Calculations on the (112̄0) face of Co₅Cu₂ in R3̄m (3.7 Å film) with r2SCAN meta-GGA yield a surface energy of 2.35 J/m².
Calculations on the (010) face of Ir₃LaMg₃Y₂ in Amm2 (18.8 Å film) with mBEEF (remark: doubtful: it includes the strain energy of another functional's geometry) yield a surface energy of 1.28 J/m².
Calculations on the (110) face of MgTaTi in P4/nmm (9.2 Å film) with HSE06 hybrid DFT (remark: doubtful: it includes the strain energy of another functional's geometry) yield a surface energy of 1.79 J/m².
Calculations on the (010) face of Cd₃O₂S in Cc (5.7 Å film) with MACE-MPA-0+D3(BJ) (machine-learned potential) yield a surface energy of 0.71 J/m².
Calculations on the (110) surface of Ag3Cu in P4/mmm (6.0 Å film) with EAM (force field) yield a surface energy of 0.98 J/m².
With DFT (PBEsol), we obtain for the (100) surface of SnS in I4/m (11.1 Å film) a surface energy of 0.10 J/m².
With SOGGA, we obtain for the (101) surface of Nb5Te4 in I4/m (10.3 Å film) (remark: doubtful: it includes the strain energy of another functional's geometry) a surface energy of 1.49 J/m².
Calculations on the (10-10) surface of Eu2PBr in R-3m (3.6 Å film) with PET-OMat-S (machine-learned potential) yield a surface energy of 0.73 J/m².
Calculations on the (110) surface of FeZn in P4/mmm (10.7 Å film) with HSE06 hybrid DFT (remark: doubtful: it includes the strain energy of another functional's geometry) yield a surface energy of 1.61 J/m².
With PET-OMat-S (machine-learned potential), we obtain for the (100) face of MgMnPd₆ in I4mm (3.9 Å film) a surface energy of 1.47 J/m².
With DFT (PBEsol), we obtain for the (101̄0) face of CuIn₃Ir₂Mg₃ in P6̄2m (13.2 Å film) a surface energy of 1.38 J/m².
Calculations on the (010) face of PRuSb in Pmn2₁ (11.1 Å film) with SevenNet-0 (machine-learned potential) yield a surface energy of 0.86 J/m².
Calculations on the (101̄0) face of Pb₃S₂Se₄Sn₃ in P3̄m1 (10.9 Å film) with HISS (remark: doubtful: it includes the strain energy of another functional's geometry) yield a surface energy of 0.28 J/m².
Calculations on the (11-20) surface of SrSnS3 in R-3 (10.2 Å film) with r²SCAN+rVV10 yield a surface energy of 0.50 J/m².
Calculations on the (112̄0) face of CHfZr in P3m1 (8.2 Å film) with SevenNet-l3i5 (machine-learned potential) yield a surface energy of 1.97 J/m².
With HISS, we obtain for the (11-20) surface of Sc2ZrO in P63/mmc (7.9 Å film) (remark: doubtful: it includes the strain energy of another functional's geometry) a surface energy of 1.42 J/m².
Calculations on the (100) face of Ba₂CrFO₃ in P4/nmm (3.9 Å film) with HSE06 hybrid DFT yield a surface energy of 0.73 J/m².
Calculations on the (010) face of C₇Nb₁₀ in C2/m (15.5 Å film) with MACE-MPA-0 (machine-learned potential) yield a surface energy of 2.19 J/m².
Calculations on the (101) face of Pd₄Pt₅Rh in P4/mmm (10.9 Å film) with DFT (PBEsol) yield a surface energy of 2.19 J/m².
With DFT (PBEsol), we obtain for the (001) surface of Mn4GeS8 in F-43m (13.9 Å film) a surface energy of 0.30 J/m².
Calculations on the (001) face of GaNi₈Pt₂ in C2/m (10.9 Å film) with PET-OMat-S (machine-learned potential) yield a surface energy of 2.33 J/m².
With SevenNet-l3i5 (machine-learned potential), we obtain for the (100) face of CuLaS₂ in Pnma (21.5 Å film) a surface energy of 0.48 J/m².
With HSE06 hybrid DFT, we obtain for the (001) face of BaCuScTe₃ in P2₁/m (9.2 Å film) a surface energy of 0.29 J/m².
Calculations on the (010) surface of Ca2In in Pnma (5.3 Å film) with r2SCAN meta-GGA (remark: doubtful: it includes the strain energy of another functional's geometry) yield a surface energy of 0.58 J/m².
With DFT-LDA, we obtain for the (001) surface of Ca4In2O in I41/amd (20.5 Å film) (remark: doubtful: it includes the strain energy of another functional's geometry) a surface energy of 0.91 J/m².
Calculations on the (110) face of ordered MgS₀.₅Se₀.₅ in I4̄2d (8.2 Å film) with PET-MAD-S 1.6 (machine-learned potential) yield a surface energy of 0.61 J/m².
With r²SCAN+D3(BJ)-ATM+SOC, we obtain for the (110) surface of CdSe in P42/mnm (7.9 Å film) (remark: doubtful: it includes the strain energy of another functional's geometry) a surface energy of 0.40 J/m².
Calculations on the (001) face of Ba₂MgO₃ in C2/c (12.5 Å film) with HSE06 hybrid DFT yield a surface energy of 0.70 J/m².
Calculations on the (110) face of MoV₃ in Cmcm (14.6 Å film) with HSE06 hybrid DFT (remark: doubtful: it includes the strain energy of another functional's geometry) yield a surface energy of 2.96 J/m².
With r²SCAN-L, we obtain for the (11-20) surface of NbCoGe in P63mc (8.0 Å film) (remark: doubtful: it includes the strain energy of another functional's geometry) a surface energy of 2.30 J/m².
With MACE-MPA-0 (machine-learned potential), we obtain for the (010) face of CuGeHf₂ in P2₁/m (7.5 Å film) a surface energy of 1.75 J/m².
Calculations on the (010) face of CuScSrTe₃ in P2₁/m (10.5 Å film) with r²SCAN+rVV10 yield a surface energy of 0.74 J/m².